DFT (r2SCAN) gives the recoil ejection of O from the surface of hydroxylated anatase TiO2(001), with 4.7 terminal OH per nm² (kick along the outward normal to the O atom, which has 2 O-Ti bonds to the surface and lies 1.62 Å below the highest atom, 1.28 nm² cell at 0 K) a mean length of its O-Ti bonds to the surface (before the kick) of 1.81 Å, a Bader charge of the kicked O (before the kick) of -1.05 e and a mean Bader charge of the Ti bonded to it (before the kick) of 2.23 e.